Ba2ScBiN6 [P4/mmm], +1.6% uniaxial strain along [110]
functional: r²SCAN+SOC
DOS within ~0.2 eV of EF: 1.058 states/eV per atom
strain energy per atom: 0.609 meV/atom
uniaxial stress (+ tensile, − compressive): 0.865 GPa

AgPd2Zn [Fm-3m]
functional: DFT-r2SCAN
DOS within ~0.2 eV of EF: 0.193 states/eV per atom

AuTa [Cmme]
functional: WC
DOS within ~0.2 eV of EF: 0.704 states/eV per atom
Fermi velocity averaged over the Fermi surface: 4.826 10⁵ m/s

GeTiY [P4/nmm]
functional: DFT-r2SCAN
DOS within ~0.2 eV of EF: 0.932 states/eV per atom
Hill-averaged shear modulus GH: 55.59 GPa
Young's modulus E in the Hill approximation: 139.0 GPa
second-order elastic constant C11: 155.8 GPa
second-order elastic constant C12: 76.90 GPa
second-order elastic constant C13: 53.60 GPa